DFT results

TiSi₂(131) surface step NH₂(ad) → NH(ad) + H(ad) (Strukturbericht C54, Si/Ti-terminated, cell edges a < b < c) by rev-vdW-DF2 (remark: not checked against measurements) → reaction energy (each species adsorbed separately) -0.39 eV
a-HfO₂ with an OH site density of 6.7 sites/nm², reaction OH* + Hhfac → hfac* + H2O (Hhfac = hexafluoroacetylacetone (enol)), 1.19 nm² cell by r2SCAN+rVV10 (remark: not checked against measurements; one patch of a glass that a learned potential made) → reaction energy (from the separated reactants to the separated products, with the surface annealed) -0.95 eV
the reaction SiF3CH3* → CH3* + SiF3* on Si-terminated tetragonal MoSi2(112) by RPBE//rev-vdW-DF2 (remark: not checked against measurements) → reaction energy (each species adsorbed separately) -0.79 eV
the reaction Ti(NH3)Cl3* → TiCl3* + NH3* on N/Ti-terminated TiN(100) by RPBE//rev-vdW-DF2 (remark: this method puts whole depositions too far uphill) → reaction energy (each species adsorbed separately) 0.17 eV
COH* → OH* + C* on Mo(110) by rev-vdW-DF2 (remark: not checked against measurements) → reaction energy (each species adsorbed separately) -1.45 eV
bare Ir(111) surface, reaction Cl* + H* → HCl (ligand's removal by adsorbed hydrogen; following HCl → Cl* + H*), 1.02 nm² cell by RPBE//r2SCAN+rVV10 (remark: not checked against measurements) → reaction energy (to the separated products) 0.56 eV, reaction energy (to the adsorbed products, before desorption) 0.83 eV, desorption energy of the gaseous product -0.27 eV
reaction Ru(EtCp)* → Ru(cyclo[C(CHCH3)CHCHCHCH])* + H* on Ru(10-11) by optB88-vdW//rev-vdW-DF2 (remark: this method puts whole depositions too far uphill) → reaction energy (each species adsorbed separately) -0.29 eV
CHC* dissociation into CH* and C* on the Al/Ni-terminated NiAl(110) surface by RPBE//rev-vdW-DF2 (remark: not checked against measurements) → reaction energy (each species adsorbed separately) 0.33 eV
α-cristobalite SiO₂(101) with 4.9 single Si-OH groups per nm², reaction O-Zr(NMe2)3* + NH3 → O-Zr(NH2)(NMe2)2* + HNMe2 (co-reactant's ligand exchange; following O-H* + Zr(NMe2)4 → O-Zr(NMe2)3* + HNMe2; the grafted Zr is bonded to one O and one OH of the surface), 1.63 nm² cell by ωB97M-V//r2SCAN+rVV10 (remark: not checked against measurements; other bonds change too) → reaction energy (from the separated reactants to the separated products) -1.00 eV, reaction energy (from the separated reactants to the adsorbed products, before desorption) -2.00 eV, desorption energy of the gaseous product 1.01 eV
dissociation of adsorbed CH₃NH₂ to adsorbed CH₃ and NH₂ on Si-terminated TiSi(210) (lattice constants b < c < a) by RPBE//rev-vdW-DF2 (remark: not checked against measurements) → reaction energy (each species adsorbed separately) 0.30 eV
the reaction cyclo[CCHCHCHCH]* → cyclo[CCCHCHCH]* + H* on Al/Ir-terminated IrAl(110) by r2SCAN+rVV10//rev-vdW-DF2 (remark: not checked against measurements) → reaction energy (each species adsorbed separately) -0.44 eV
amorphous Ta2O5 with 4.7 OH per nm², reaction O-H* + MoOF4 → O-MoF4(OH)*, 1.27 nm² cell by ωB97M-V//r2SCAN+rVV10 (remark: not checked against measurements; one patch of a glass that a learned potential made; other bonds change too; the slab has a lower form) → reaction energy (from the separated reactants to the adsorbed products, with the surface annealed) -1.24 eV
amorphous phosphosilicate with a 1:8 phosphorus-to-silicon atom ratio (represented by Si₃₂P₄O₇₄), reaction P=O + H2O → P(OH)-OH of one molecule with one P=O bond, at one 1.46 Å bond picked as typical, with the attacked P bonded to 4 O, and the double bond's O to 1 P by rev-vdW-DF2 on r2SCAN+rVV10 geometries (remark: the same calculation in r2SCAN+rVV10 missed its lab check on reaction energies; the glass is a bond-switching model) → reaction energy (from the free gas and the empty glass, negative if favourable) 0.33 eV
amorphous WO3 with 4.1 OH per nm² (a model of tungsten's native oxide), reaction Hf(NO3)4 → Hf(NO3)3* + NO3*, 1.46 nm² cell by rev-vdW-DF2//r2SCAN+rVV10 (remark: not checked against measurements; one patch of a glass that a learned potential made) → reaction energy (from the separated reactants to the adsorbed products, with the surface annealed) -1.05 eV
CH₃CH₂CH₂* -> CH₃CHCH₂* + H* on RhSi(011) with the MnP structure, Si-terminated, in the b < a < c setting by rev-vdW-DF2 (remark: not checked against measurements) → reaction energy (each species adsorbed separately) 0.61 eV
the reaction CH3I* → CH3* + I* on Cu(111) by optB88-vdW//rev-vdW-DF2 (remark: not checked against measurements) → reaction energy (each species adsorbed separately) -0.91 eV
CH₂C* dissociation into CH₂* and C* on the Al/Sc-terminated Al₃Sc(111) surface by RPBE//rev-vdW-DF2 (remark: not checked against measurements; an adsorbed atom has sunk below the surface) → reaction energy (each species adsorbed separately) -0.26 eV
H loss from cyclo[CH₂CH₂CH₂CH₂CH₂]* to the surface, giving cyclo[CH₂CH₂CH₂CH₂CH]* + H*, on Al/Rh-terminated RhAl(110) by r2SCAN+rVV10//rev-vdW-DF2 (remark: not checked against measurements) → reaction energy (each species adsorbed separately) 0.40 eV
the reaction CCHCHCHCC* → CHCHCHC* + C2* on Al-terminated RuAl(100) by optB88-vdW//rev-vdW-DF2 (remark: not checked against measurements) → reaction energy (each species adsorbed separately) 0.52 eV
elementary step CO* → C* + O* on CoSi₂(110) (Co/Si-terminated) by RPBE//rev-vdW-DF2 (remark: not checked against measurements) → reaction energy (each species adsorbed separately) 0.16 eV
Cu₂O(100) with 5.6 bridging OH per 100 Å² (model for the native oxide on copper), reaction CoCp2 → C10H9Co* + H* (by C-H scission; CoCp2 = bis(cyclopentadienyl)cobalt), 1.43 nm² cell by optB88-vdW//r2SCAN+rVV10 (remark: not checked against measurements) → reaction energy (from the separated reactants to the adsorbed products, with the surface annealed) -0.76 eV
non-crystalline RuO₂ skin on Ru(0001) carrying 3.8 OH groups per nm² (native oxide of ruthenium, modelled), reaction [C4H12NSi]* + Ru(tmm)(CO)3 → [C4H12NSi]Ru(tmm)(CO)2* + CO (Ru(tmm)(CO)3 = tricarbonyl(trimethylenemethane)ruthenium) at a full inhibitor layer of bis(dimethylamino)dimethylsilane (bound by SiMe2(NMe2)2 + H* → SiC4H12N* + C2H7N; 1.9 per nm²), less one molecule per cell,, 1.57 nm² cell by r2SCAN+rVV10 (remark: not checked against measurements; one patch of a glass that a learned potential made) → reaction energy (from the separated reactants to the adsorbed products) 0.75 eV
amorphous InGaZnO4 with 6.9 OH per nm², reaction O-H* + O-Hf(NMe2)3* → (O)2Hf(NMe2)2* + HNMe2 (later ligand exchange; following O-H* + Hf(NMe2)4 → O-Hf(NMe2)3* + HNMe2; the grafted Hf is bonded to one O and one OH of the surface), 1.16 nm² cell by HSE06-D3(BJ)//r2SCAN+rVV10 (remark: not checked against measurements; may be largely strain; one patch of a glass that a learned potential made; other bonds change too) → reaction energy (to the separated products) 0.14 eV, reaction energy (to the adsorbed products, before desorption) -0.80 eV, desorption energy of the gaseous product 0.94 eV
elementary step cyclo[CH₂CH₂CHCHCH₂CHCHCH]* → cyclo[CH₂CHCHCHCH₂CHCHCH]* + H* on the Rh(111) surface by rev-vdW-DF2 (remark: not checked against measurements) → reaction energy (each species adsorbed separately) -0.43 eV
hydrogen loss from adsorbed CH₃OH (CH₃OH* → CH₂OH* + H*) on the Ni/Si-terminated NiSi(010) slab with bulk axes b < a < c by optB88-vdW//rev-vdW-DF2 (remark: not checked against measurements) → reaction energy (each species adsorbed separately) -0.42 eV
reaction Al(Cp)* → Al* + (Cp)* on Al-terminated θ-CuAl2(001) precovered with 10.9 Al per nm², 1.46 nm² cell by rev-vdW-DF2 (remark: this method puts whole depositions too far uphill; the surface itself rearranges; an adsorbed state may be short-lived) → reaction energy (each species adsorbed separately) -0.13 eV
amorphous Si₃N₄ surface with 4.3 NH₂ nm⁻² and 4.3 NH nm⁻², reaction N-[C2H6ClSi]* + Hf(NMe2)4 → N-Hf(NMe2)3* + [C2H6ClSi]NMe2 (Hf(NMe2)4 = tetrakis(dimethylamido)hafnium) at a full inhibitor layer of dichlorodimethylsilane (bound by SiMe2Cl2 + H* → SiC2H6Cl* + HCl; 2.6 per nm²), less one molecule per cell,, 1.16 nm² cell by HSE06-D3(BJ)//r2SCAN+rVV10 (remark: not checked against measurements; its edge-sharing tetrahedra may be unusually reactive; one patch of a glass that a learned potential made; the slab has a lower form) → reaction energy (from the separated reactants to the adsorbed products) 1.69 eV, reaction energy (from the separated reactants to the separated products) -0.09 eV
adsorbate-free Ge(100)-p(2×2), buckled dimers, etch step (*Ge)2(*GeF)GeF → (*Ge)2GeF2 + *Ge (F moving from its neighbour; once the site has reacted with 1 F2), 1.28 nm² cell by HSE06-D3(BJ)//r2SCAN+rVV10 (remark: not checked against measurements) → reaction energy 1.14 eV
CH₂CCH_ads → CHCCH_ads + H_ads on silicon-terminated TaSi₂(101̄2) by optB88-vdW//rev-vdW-DF2 (remark: not checked against measurements; the surface itself rearranges) → reaction energy (each species adsorbed separately) -0.11 eV
reaction Al(CH3CH(CH2)CH3)(CH2CHCH2)* → Al(CH3CH(CH2)CH3)* + CH2CHCH2* on Al/Co-terminated CoAl(110) by rev-vdW-DF2 (remark: this method puts whole depositions too far uphill) → reaction energy (each species adsorbed separately) -0.22 eV
a-Al₂O₃ with an OH site density of 7.2 sites/nm², reaction Mo(CO)6 → Mo(CO)5* + CO at a full inhibitor layer of (dimethylamino)trimethylsilane (bound by SiMe3(NMe2) + H* → SiC3H9* + C2H7N; 2.7 per nm²), 1.11 nm² cell by ωB97M-V//r2SCAN+rVV10 (remark: not checked against measurements; one patch of a glass that a learned potential made; the separated products may be too high; the slab has a lower form) → reaction energy (from the separated reactants to the separated products) 1.27 eV
amorphous Si₂N₂O network, reaction Si-O + HF → Si-F + H-O of one molecule with one Si-O bond, at one 1.61 Å bond picked as typical, with the attacked Si bonded to 3 O and 1 N, and the leaving O to 2 Si at an angle of 122° to the bond by PBE0-D3(BJ) on r2SCAN+rVV10 geometries (remark: the same calculation in r2SCAN+rVV10 missed its lab check on reaction energies; a learned potential made the glass; the attacked bond doesn't fully break) → reaction energy (from the free gas and the empty glass, negative if favourable) 1.02 eV